Calculated properties

Crystal, System, Method, Remark, Cl–Sn bond length [Å], Adsorbate–surface Cl–Ir bond length [Å], z coordinate relative to the highest non-hydrogen atom of the slab without adsorbate [Å]
(111) surface of iridium with 25% of its fcc hollows occupied by oxygen in a 2×2 superstructure, "Cl atom (bonded to Sn, and to Ir of the surface; one of 2 alike) of intact adsorbed SnCl4, at a coverage of 0.98/nm²", r²SCAN+rVV10, "at best metastable, as a reacted form is lower", 2.71, 2.38, 1.2